Within SOGGA, IrCo3Ni [Imm2] (+2% biaxial strain in the (010) plane) is found to have a DOS near E$_{F}$ (about ±0.4 eV) of 1.327 states/eV per atom and a largest local magnetic moment (spin contribution) of 1.654 μB.

In$_{5}$Al$_{2}$N$_{3}$Sb$_{4}$ [R3m] was studied in r2SCAN meta-GGA (remark: doubtful), where its DOS near E$_{F}$ (about ±0.4 eV) equals 0.124 states/eV per atom.

MoIr [Pnma] (-2% strain applied along the [001] axis) was studied in DFT (PBEsol), where its DOS near E$_{F}$ (about ±0.4 eV) equals 0.758 states/eV per atom, its strain energy equals 9.075 meV atom⁻¹ and its tension-positive uniaxial stress equals -9.593 GPa.

Within MS0, BTl3Al3Sb7 [R3m] is found to have a DOS near E$_{F}$ (about ±0.4 eV) of 0.111 states/eV per atom.

CoAg [R$\bar{3}$m] (alternating spin-up and spin-down (10$\bar{1}$1) planes) was studied in DFT-LDA, where its DOS near E$_{F}$ (about ±0.4 eV) equals 1.630 states/eV per atom and its largest local magnetic moment (spin contribution) equals 1.387 μB.

CoNiAgAl3 [I4/mmm] (I4/mmm order with 100% unlike pairs) was studied in DFT (PBEsol), where its DOS near E$_{F}$ (about ±0.4 eV) equals 0.505 states/eV per atom.

Zn$_{2}$CrS$_{4}$ [Aem2] was studied in BEEF-vdW, where its DOS near E$_{F}$ (about ±0.4 eV) equals 0.300 states/eV per atom, its spin polarisation in the vicinity of the Fermi level equals 97.59 % and its largest local magnetic moment (spin contribution) equals 2.106 μB.

Sr2Mg2SiGe [P21/m] was studied in LAK, where its DOS near E$_{F}$ (about ±0.4 eV) equals 0.068 states/eV per atom.

AgAlS$_{2}$ (silver aluminium sulfide) [Amm2] was studied in DFT-LDA, where its DOS near E$_{F}$ (about ±0.4 eV) equals 0.119 states/eV per atom.

Sc$_{3}$IrRhSn [I4/mmm] was studied in DFT (PBEsol), where its DOS near E$_{F}$ (about ±0.4 eV) equals 0.506 states/eV per atom.

Experiment gives Mn0.50Zn0.50 (alloy, β1, CsCl type, Pm-3m) an ordered moment of 3.4 μB (for Mn, canted, total Mn moment, neutron diffraction). Within DFT-LDA, MnZn [P4/mmm] (magnetic moments in a 120° spiral) is found to have a DOS near E$_{F}$ (about ±0.4 eV) of 1.024 states/eV per atom, a largest local magnetic moment (spin contribution) of 2.607 μB and an energy relative to the solution from a ferromagnetic initial guess of 106.7 meV per Mn atom.

Within HSE06 hybrid DFT, CdSnAs$_{2}$ (cadmium tin arsenide) [Pmn2$_{1}$] is found to have a DOS near E$_{F}$ (about ±0.4 eV) of 0.030 states/eV per atom.